Computed values

Within binary-encounter-Bethe (BEB) theory on G0W0 levels//ωB97X-D3(BJ), gaseous SiH2(OH) (name: dihydrido(hydroxo)silicon) (remark: this method missed its lab check) is found to have a σ_max (total electron-impact ionization) of 6.09 Å².
Within binary-encounter-Bethe (BEB) theory on Hartree-Fock orbitals with an ωB97M-V threshold, gaseous ZnEt(NHtBu) (name: (tert-butylamido)(ethyl)zinc) (remark: this method missed its lab check) is found to have a σ_max (total electron-impact ionization) of 21.4 Å².
gaseous GaH2(NEt2) (name: (diethylamido)dihydridogallium) was studied in binary-encounter-Bethe (BEB) theory on Hartree-Fock orbitals with an ωB97M-V threshold (remark: this method missed its lab check), where its σ_max (total electron-impact ionization) equals 16.6 Å².
Within binary-encounter-Bethe (BEB) theory on G0W0 levels//ωB97X-D3(BJ), gaseous SiH3Ph (name: phenylsilane) (remark: this method missed its lab check) is found to have a σ_max (total electron-impact ionization) of 18.4 Å².
Within binary-encounter-Bethe (BEB) theory on Hartree-Fock orbitals with an ωB97M-V threshold, gaseous Al(OSiH3) (name: (siloxo)aluminium) (remark: this method missed its lab check) is found to have a σ_max (total electron-impact ionization) of 8.48 Å².
Within binary-encounter-Bethe (BEB) theory on Hartree-Fock orbitals with an ωB97M-V threshold, gaseous Fe(cod) (name: (1,5-cyclooctadiene)iron) (remark: not checked against measurements; spin-contaminated) is found to have a σ_max (total electron-impact ionization) of 23.6 Å² and an electron energy at which the ionization cross section peaks of 76 eV.
gaseous Rh(NH2)2 (name: diamidorhodium) was studied in binary-encounter-Bethe (BEB) theory on G0W0 levels//ωB97X-D3(BJ) (remark: not checked against measurements), where its σ_max (total electron-impact ionization) equals 13.4 Å² and its electron energy at which the ionization cross section peaks equals 74 eV.